Computed values

Crystal	Symmetry	System	Method	Remark	Result
gaseous chlorotrimethylsilane (SiMe3Cl)	-	C atom (bonded to 3 H and Si; one of 3 alike), isolated molecule	HSE06 ΔSCF on r²SCAN+rVV10 geometries	-	C 1s CEBE (vs. vacuum, calibrated to one measured line) 290.17 eV; C 1s CLS relative to C coordinated to 4 H in an isolated CH4 molecule -0.67 eV
a single Ir adatom on Ir(111) with a quarter monolayer of N	-	-	transition-state theory on PBEsol with r²SCAN+rVV10's prefactor	not checked against measurements; the added element's arrangement is assumed	hopping rate per path in the easiest direction at 25 °C 0.0075 s⁻¹; hopping rate per path in the easiest direction at 100 °C 6.6 s⁻¹; hopping rate per path in the easiest direction at 250 °C 15000 s⁻¹; hopping rate per path in the easiest direction at 400 °C 1.1e+06 s⁻¹
otherwise bare Si(001)-2×1 surface with a full top layer of Ge atoms	-	reaction Al (adatom) + Ge (top layer) → Al (top layer) + Ge (adatom) (an adatom's exchange into the top layer), 2.36 nm² cell	HSE06-D3(BJ)//r²SCAN+rVV10	not checked against measurements	forward reaction barrier, E_a,fwd 0.72 eV; activation energy of the reverse reaction 0.59 eV
aqueous [In(C3H4N2)(OH)(H2O)4]²⁺	-	octahedral, singlet, ligand bound by 1 ring N, protonated at ring N; ligand, in any protonation state: pyrazole	ωB97M-V/SMD//B3LYP-D4 with no outer waters	-	highest occupied orbital eigenvalue ε_H -10.083 eV; LUMO energy level (E_LUMO, potentially a diffuse state) 0.040 eV; solvation energy ΔE_solv in implicit solvent -886.2 kJ mol⁻¹; dipole moment (origin at the center of mass) 9.29 D
the reaction CHCHCHCCH* → CHCHCH* + CHC* on Si-terminated IrSi(011) (axes b < a < c)	-	-	harmonic transition-state theory on RPBE//rev-vdW-DF2	-	log10 k_f(200 °C) in s⁻¹ 0.3; log10 k_f(300 °C) in s⁻¹ 2.7; log10 k_f(400 °C) in s⁻¹ 4.3; log₁₀(k_−1/s⁻¹), reverse step, per site with θ = 1 for each reacting adsorbate, T = 300 °C 4.7
decomposition SiN(CH3)2* ⟶ N(CH3)2* + Si* over Si-terminated NiSi2(111)	-	-	r²SCAN+rVV10//rev-vdW-DF2	the same calculation in rev-vdW-DF2 missed its lab check	E_TS − E_IS, with the adsorbed reactant as initial state 0.77 eV
isolated neutral P–Cr atom pair	-	lowest electronic state found, positive if the Cr end is positive	scalar-relativistic r²SCAN	-	dipole moment with the atoms 0.5 Å apart 4.12 D; dipole moment with the atoms 0.6 Å apart 2.20 D; dipole moment with the atoms 0.7 Å apart 1.72 D; dipole moment with the atoms 0.8 Å apart 1.77 D; dipole moment with the atoms 0.9 Å apart 2.20 D; dipole moment with the atoms 1 Å apart 2.52 D
tetragonal HfO2 (P42/nmc) whose cation sites are 6.25% Y and 6.25% Gd and whose O sites are 3.12% vacant for charge compensation	-	stress-free, one quasi-random Hf28Y2Gd2O62 cell	HSE06	not checked against measurements; the tetragonal cell is distorted, and is tetragonal only on average; 4f levels left out	computed band gap (counting any defect levels) 6.02 eV
dissociative attachment of a free electron to MnO2F (gas phase, products MnOF⁻ and O)	-	-	B2GP-PLYP-D3(BJ)//ωB97X-D3(BJ)	not checked against measurements; a ground state's spin is unsure; spin-contaminated	thermochemical threshold at 0 K 1.48 eV
OSG network (SiCOH) of composition Si22C22O33H66 with as many CH3 groups as silicon atoms	-	reaction Si-CH3 + HF → Si-F + CH4 of one molecule with one Si-CH3 bond, at one 1.85 Å bond picked for a low transition state, with the attacked Si bonded to 2 O and 2 C, and the leaving C to 3 H and 1 Si at angles of 111°, 111° and 113° to the bond	r²SCAN+rVV10	this method missed its lab check on reaction energies; the glass is a bond-switching model	Δ_rG at 25 °C and gas partial pressures of 1 bar each, with the by-product released as a gas -1.60 eV; Δ_rG at 400 °C and gas partial pressures of 1 bar each, with the by-product released as a gas -1.56 eV; Δ_rG at 900 °C and gas partial pressures of 1 bar each, with the by-product released as a gas -1.48 eV
CoAl	#221	C trapped at a vacancy of Al, C next to 4 Co and 1 Al	r2SCAN	run without spin, though r2SCAN would give the crystal moments	ħω_min of the three C normal modes (frozen host) 61 meV; second-lowest of the three local vibrational mode energies of C (host atoms fixed) 69 meV; highest of the three localised-mode energies of carbon (frozen host) 69 meV
amorphous indium gallium zinc oxide with an atomic ratio of In:Ga:Zn = 3:2:1	-	Ga atom (neighbours O at 1.79, 1.84, 1.87 and 1.87 Å; nearest metal Ga at 3.08 Å; 2.82 Å from the defect) at interstitial H (charge +1; as a hydroxyl; nearest metals Ga at 2.4 Å, In at 2.6 Å, Zn at 2.6 Å, Ga at 2.8 Å and In at 3.1 Å)	r²SCAN ΔSCF	not checked against measurements; a learned potential made the glass; without the cell's charged background, about 0.2 eV higher per unit of positive charge	Ga 2p binding energy relative to the average for gallium in the defect-free film -0.35 eV
[Zr(NH2O)(OH)3(H2O)2] dissolved in water	-	pentagonal bipyramidal, singlet, ligand bound by 1 O on N and 1 amine N; ligand, in any protonation state: hydroxylamine	B3LYP-D4/C-PCM with 12 explicit outer waters	-	mean bond length from Zr to the ligand's O on N 2.090 Å; mean Zr–N_amine distance 2.255 Å; Zr–O(H) bond length (avg.) 2.082 Å; mean Zr–O(H2O) bond length 2.337 Å; hydrogen-bond number N_HB (donor: solute, acceptor: outer waters) 7; n_HB accepted from outer-shell waters 7
Ti3AlC(001)/m-HfO2(001)/Ti3AlC(001) stack	-	Hf atom (bonded to 5 O at 2.03 to 2.35 Å and 1 Al at 3.03 Å; bonded to the added O; 2.6 Å into the monoclinic HfO2(001) from the electrode's outer plane) at interstitial O (2.1 Å into the monoclinic HfO2(001) from the electrode's outer plane) in a stack	r2SCAN	one small model of the interface; includes a wider rearrangement of the stack; the stack's own moments are left out	net atomic charge of Hf from Bader analysis of the ground state 2.35 e; change in the atom's electron count on creating its core hole, for bands within about 1 eV of the Fermi level 0.58
amorphous Al2O3 with 7.2 OH per nm²	-	MoCl5 adsorbed on a full inhibitor layer of phenol (bound by phenol + OH* → C6H5O* + H2O; 3.6 per nm²), 1.11 nm² cell	transition-state theory on optB88-vdW//r²SCAN+rVV10	not checked against measurements; one patch of a glass that a learned potential made; the slab has a lower form; with estimated vibrations	Arrhenius desorption activation energy of the intact molecule at 400 °C 0.72 eV; log10[k_des,mol (s⁻¹)] at 250 °C 9.6; log10[k_des,mol (s⁻¹)] at 400 °C 11.2; log10[k_des,mol (s⁻¹)] at 550 °C 12.1
the gas-phase dissociation ZnMe(GeH3) → ZnMe + GeH3	-	-	PBE0-D3(BJ)//ωB97X-D3(BJ)	not checked against measurements	dissociation energy at 0 K 2.85 eV
Q³ α-cristobalite SiO2(101) surface (4.9 SiOH nm⁻²)	-	band of the bend of OH bonded to Ru and Si (one mode per cell) at the reacting site after the step O-H* + Ru(EtCp)(dmpd) → O-Ru(EtCp)* + Hdmpd (dmpd = 2,4-dimethylpentadienyl), 1.6 nm² cell	rev-vdW-DF2	not checked against measurements; the product may have lower forms	integrated IR absorption intensity per cell, polarised along the surface normal 0.9 km/mol
the aqueous cleavage of the Hf-N bond of Hf(NH2)3-NHHf(NH2)3 (a cluster model of a nitrogen-rich nitride of Hf) by acid hydrolysis with H3O⁺	-	3 further explicit waters, etchant at 1 mol/L, hydrolysis	ωB97M-V/SMD//B3LYP-D4	this method missed its lab check; the metal has fewer neighbors than in many solids, so may react far more easily than its film; the metal may hold too few waters; ωB97M-V's barriers on metals are below measured ones; forms with a further bridge, which can be much lower, were left out	gas-phase electronic component of the free-energy barrier at 25 °C 90.1 kJ mol⁻¹; continuum solvation contribution to ΔG‡ at 25 °C -32.1 kJ mol⁻¹; ZPE contribution to ΔG‡ at 25 °C -14.4 kJ mol⁻¹; finite-temperature enthalpy correction to the Gibbs free energy barrier (without ZPVE) at 25 °C 3.6 kJ mol⁻¹; entropy term (-TΔS) of the free energy barrier at 25 °C -11.2 kJ mol⁻¹
gas-phase reaction ReO3Me + NH3 → ReO3(NH2) + CH4	-	-	ωB97M(2)//PBE0-D3(BJ)	not checked against measurements	ΔH(298 K) of reaction -38.3 kJ mol⁻¹
SiO2 (nitrided) on SiC (4H polytype, polar planes)	-	O atom (bonded to 1 H at 0.97 Å and 1 Si at 1.60 Å with an angle of 125°; bonded to the added H; 1.2 Å into the amorphous SiO2 from the interface at the C face (000-1) of 4H-SiC) at interstitial H (charge 0; spin moment 1 μB; 1.0 Å into the amorphous SiO2 from the interface at the C face (000-1) of 4H-SiC) in a stack	HSE06 ΔSCF	atoms' shifts narrowly missed their lab check; one small model of the interface; the mean of any spin-split line; the H stays a proton, with its electrons on the stack's own atoms	O 1s CLS vs. the same atom with the defect absent -0.01 eV
the gas-phase reaction SiH2(NHtBu)2 + H2O → SiH(NHtBu)2(OH) + H2	-	-	CCSD(T)//PBE0-D3(BJ)	not checked against measurements; the barrier from the reactants' complex may be much higher	enthalpy of activation at 298 K (one step, relative to separated reactants) 126.4 kJ mol⁻¹
bare W(110) versus amorphous SiO2 with 4.1 OH per nm²	-	initial uptake of bis(diethylamino)silane after the inhibitor aniline (100 Pa; a full layer wherever it stays), precursor at 10 Pa	transition-state theory on r²SCAN+rVV10 (no better than guessing on published processes)	this method missed its lab check on sticking probabilities; first steps on ideal surfaces, not a film's selectivity; one patch of a glass that a learned potential made; the reference surface relaxed to a lower form; the slab has a lower form; this approach missed its lab check on selectivity; uptake on W(110) may be too high	log10 of the ratio of the uptake rate on W(110) to that on SiO2 at 150 °C 0.3; log10 of the ratio of the uptake rate on W(110) to that on SiO2 at 250 °C 1.5; log10 of the ratio of the uptake rate on W(110) to that on SiO2 at 350 °C 2.6
Ru(0001) slab with a single Ag-for-Ru substitution at 2.1 Å depth	-	-	rev-vdW-DF2	this method missed its lab check on pure metals	Ag_Ru defect formation energy with chemical potentials from solid Ag and solid Ru 1.96 eV; energy of the impurity at this site relative to the same kind of site 4.2 Å deep (negative means more stable here) 0.28 eV
gaseous BF3(OH2)⁺	-	doublet, in loosely held pieces, cation of: aquatrifluoroboron	ωB97X-D3(BJ)	-	Hirshfeld partial charge on boron 0.50 e; Hirshfeld q_min(F) -0.08 e; highest Hirshfeld charge on any F atom -0.07 e; Hirshfeld N_α − N_β for the B atom 0.00; per-atom F Hirshfeld spin population 0.00